Calculated properties

| crystal | space group | functional | result |
|---|---|---|---|
| Ir(SO4)2 | C2/m | r²SCAN+rVV10 | maximum spin moment within an atomic sphere 0.44 μ_B |
| La3WO7 | P21/m | r²SCAN+U | maximum spin moment within an atomic sphere 0.41 μ_B; avg. spin splitting (VBM − 1 eV to VBM) 0.013 eV; avg. spin splitting (CBM to CBM + 1 eV) 0.009 eV; min E(other magnetic orders) − min E(altermagnetic orders) 0.0 meV per magnetic atom |
| Hf3CoRh2 | P4/mmm | r²SCAN | maximum spin moment within an atomic sphere 1.62 μ_B |
| Sr2LuOsO6 | P21/c | r²SCAN | maximum spin moment within an atomic sphere 1.36 μ_B; avg. spin splitting (VBM − 1 eV to VBM) 0.011 eV; avg. spin splitting (CBM to CBM + 1 eV) 0.009 eV; min E(other magnetic orders) − min E(altermagnetic orders) -1.2 meV per magnetic atom |